Computed values

[DD-r2SCAN] monoclinic hafnia (No. 14), substitutional nickel on the hafnium site, net magnetization 2 μB (q = 0), 1 μB (q = -1) (remark: the spin is unsure): charge-state transition level (−/0) referenced to the VBM = 1.52 eV, charge-state transition level (−/0) under the CBM = 5.06 eV
[HSE06 hybrid DFT] OH on N's site in free-standing monolayer h-BN (remark: such values missed their lab check): charge-state transition level (0/2+) referenced to the VBM = -0.12 eV, (+2/0) transition level referenced to vacuum = -6.68 eV
[DD-RSH-CAM] 2H-molybdenum diselenide, substitutional rhenium on the molybdenum site (remark: spin-orbit coupling matters here, and is left out; less sure for a partly filled d or f shell): charge-state transition level (0/+) referenced to the VBM = 0.92 eV, charge-state transition level (0/+) under the CBM = 0.46 eV
[HSE06 hybrid DFT] B3 aluminum phosphide, substitutional arsenic on the aluminum site: charge-state transition level (+/2+) referenced to the VBM = 0.96 eV, charge-state transition level (+/2+) under the CBM = 1.33 eV, charge-state transition level (0/+) referenced to the VBM = 1.43 eV, charge-state transition level (0/+) under the CBM = 0.86 eV
[DD-RSH-CAM + a hydrogenic model with r2SCAN's band mass] zinc-blende InP (F-43m), Ge on In's site (remark: this method missed its lab check): charge-state transition level (0/+) referenced to the VBM = 1.45 eV, charge-state transition level (0/+) under the CBM = 0.00 eV
[PBEsol on r2SCAN geometries] interstitial zinc impurity in amorphous hydrogenated silicon-rich nitride (SiN:H, 13% H), average of the lowest-energy sites of the cells (remark: not checked against measurements; the glass is a bond-switching model): charge-state transition level (0/2+) referenced to the VBM = 0.36 eV
[r2SCAN meta-GGA] Si (silicon), arsenic at an interstitial site, net magnetization 0 μB (q = +3), 1 μB (q = +2) (remark: the same atoms are lower as another defect; it has rearranged away from the named sites; one charge is never the lowest (negative U); this method missed its lab check): charge-state transition level (2+/3+) referenced to the VBM = 0.22 eV, charge-state transition level (2+/3+) under the CBM = 0.56 eV
[HISS] beta-silicon nitride, nitrogen vacancy defect, 3-coordinate N site, mean N–Si bond length 1.74 Å, spin-only moments 1 μB (charge 0) and 0 μB (charge -1), charge 0 in a higher-lying local minimum (remark: this method missed its lab check): charge-state transition level (−/0) referenced to the VBM = 3.58 eV, charge-state transition level (−/0) under the CBM = 3.05 eV
[r2SCAN with HSE06 band edges] alpha-quartz germania (No. 152), substitutional tantalum on the germanium site (remark: spin-orbit coupling matters here, and is left out; less sure for a partly filled d or f shell; the host's gap may be too narrow; this method missed its lab check): charge-state transition level (−/+) referenced to the VBM = 4.74 eV, charge-state transition level (−/+) under the CBM = 0.74 eV
[r2SCAN+rVV10] an adatom of O on free-standing monolayer MoSi2N4 (remark: such values missed their lab check): charge-state transition level (0/+) referenced to the VBM = -0.44 eV, charge-state transition level (0/+) under the CBM = 2.34 eV, (+1/0) transition level referenced to vacuum = -5.91 eV, charge-state transition level (−/0) referenced to the VBM = 0.48 eV, charge-state transition level (−/0) under the CBM = 1.43 eV, (0/-1) transition level referenced to vacuum = -5.00 eV
[DD-r2SCAN] α-quartz silica, sodium at an interstitial site, spin magnetic moments of 1 and 0 μB in charge states 0 and -1, respectively, metastable in charge state -1 (remark: one charge is never the lowest (negative U)): charge-state transition level (−/0) referenced to the VBM = 8.63 eV, charge-state transition level (−/0) under the CBM = 1.95 eV
[dielectric-dependent range-separated hybrid r2SCAN] adsorbed Ti atom (Ti_ad) on free-standing monolayer 1T-ZrS₂ (remark: such values missed their lab check): charge-state transition level (−/0) referenced to the VBM = 2.31 eV, charge-state transition level (−/0) under the CBM = 0.55 eV, (0/-1) transition level referenced to vacuum = -5.20 eV, charge-state transition level (2−/−) referenced to the VBM = 2.58 eV, charge-state transition level (2−/−) under the CBM = 0.28 eV, (-1/-2) transition level referenced to vacuum = -4.93 eV
[HSE06 hybrid DFT] GaN (gallium nitride), substitutional lithium on the gallium site, net magnetization 1 μB (q = -1), 0 μB (q = -2): charge-state transition level (2−/−) referenced to the VBM = 1.17 eV, charge-state transition level (2−/−) under the CBM = 2.05 eV
[HSE06 hybrid DFT] 4H-silicon carbide (No. 186), substitutional nitrogen on the carbon site complexed with a silicon vacancy defect, charge-state-specific ground-state geometry (remark: its two charges lie on unlike sites or axes; not checked against measurements): charge-state transition level (−/0) referenced to the VBM = 1.49 eV, pressure coefficient of the (0/-1) transition level relative to the valence band maximum = -3 meV/GPa, ∂(E_CBM − ε(0/-1))/∂P = 6 meV/GPa
[HSE06 hybrid DFT] rutile magnesium fluoride (No. 136), substitutional tungsten on the magnesium site (remark: spin-orbit coupling matters here, and is left out; less sure for a partly filled d or f shell; the host's gap may be too narrow): charge-state transition level (+/2+) referenced to the VBM = 3.76 eV, charge-state transition level (+/2+) under the CBM = 5.70 eV, charge-state transition level (0/+) referenced to the VBM = 7.81 eV, charge-state transition level (0/+) under the CBM = 1.66 eV
[r2SCAN meta-GGA] monoclinic gallium(III) oxide, substitutional carbon on the oxygen site complexed with substitutional chlorine on the oxygen site, charge-state-specific ground-state geometry (remark: its two charges lie on unlike sites or axes; not checked against measurements): charge-state transition level (−/+) referenced to the VBM = 2.32 eV, pressure coefficient of the (+1/-1) transition level relative to the valence band maximum = 14 meV/GPa, ∂(E_CBM − ε(+1/-1))/∂P = 31 meV/GPa